Computed values

Compound, Symmetry, Case, Functional, E_surf [J/m^2]
Cd4BeTe5, I-4, (310) surface, r²SCAN, 0.4